Calculated properties

PBEsol run on HfTi2N3 in P-1, neutral H at an interstitial site (H_i), periodic cell with 24 atoms finished: DOS within ~0.4 eV of EF = 0.382 states/eV per atom
LDA run on RuNi3Si8 in Fmmm, neutral Ni interstitial (Ni_i), periodic cell with 24 atoms finished: DOS within ~0.4 eV of EF = 0.234 states/eV per atom
HSE06 run on Ru2IrCuAl4 in P4/mmm, neutral Ir-on-Ru antisite (site 1 of 2), 32-atom cell finished: DOS within ~0.4 eV of EF = 0.183 states/eV per atom
PBEsol+SOC run on PdNiGe in P4/nmm finished: DOS within ~0.4 eV of EF = 0.224 states/eV per atom
r2SCAN run on PtIn5 in P21/m, (100) surface, 4.2 Å film finished: DOS within ~0.4 eV of EF = 0.591 states/eV per atom
OFR2 run on Co3GaAl3 in R-3m, neutral antisite Al on the Ga sublattice (Al_Ga), periodic cell with 28 atoms finished: DOS within ~0.4 eV of EF = 0.467 states/eV per atom, spin polarization P close to the Fermi level = 20.67 %, total magnetic moment per cell = 3.259 Bohr magnetons, maximum atom-resolved spin moment = 0.302 Bohr magnetons
vdW-DF3-opt1 run on Ti2Rh in I4/mmm, substitutional Sb on the Ti site (Sb_Ti), 25% Sb doping finished: DOS within ~0.4 eV of EF = 0.771 states/eV per atom
HSE06 run on CuIn2 in I4_1/acd, neutral In vacancy defect (Vac_In) (11-fold site), periodic cell with 24 atoms finished: DOS within ~0.4 eV of EF = 0.285 states/eV per atom
HSE06 run on Sr7Au3 in P63mc, neutral Sr vacancy (site 3 of 3), 40-atom cell finished: DOS within ~0.4 eV of EF = 0.634 states/eV per atom
optB88-vdW run on Pt2SnSb3 in Pm, substitutional Pb on the Sb site (Pb_Sb) (site 3 of 3), 4.17% Pb doping finished: DOS within ~0.4 eV of EF = 0.291 states/eV per atom
vdW-DF3-opt1 run on W2B in I4/mcm, Bi substituting for W, 1 in 16 finished: DOS within ~0.4 eV of EF = 0.518 states/eV per atom
HSE06 run on ordered LaCuGe0.5Sn0.5 in P-6m2, neutral La vacancy defect (Vac_La), periodic cell with 24 atoms (remark: doubtful) finished: DOS within ~0.4 eV of EF = 0.403 states/eV per atom
AM05 run on Pd3AgAu4In4 in P3m1 finished: DOS within ~0.4 eV of EF = 0.334 states/eV per atom
rVV10 run on ZrVSe4 in P2/m, substitutional As on the Se site (As_Se) (next to 1 V and 2 Zr), 12.5% As doping finished: DOS within ~0.4 eV of EF = 0.518 states/eV per atom, spin polarization P close to the Fermi level = 45.08 %, total magnetic moment per cell = 1.1 Bohr magnetons, maximum atom-resolved spin moment = 1.142 Bohr magnetons
PBEsol run on ordered CaZn2Ga1.5Al0.5 in P-4m2, substitutional Cd on the Zn site (Cd_Zn) (site 2 of 3), 1 out of 16 finished: DOS within ~0.4 eV of EF = 0.338 states/eV per atom
r²SCAN+rVV10 run on Ba2VS4 in I4/mmm, Nb substituting for V, 1 in 5 (remark: doubtful: the average over energy may be far from the value at the Fermi level itself, and can even change the other way) finished: DOS within ~0.4 eV of EF = 0.278 states/eV per atom, spin polarization P close to the Fermi level = 80.49 %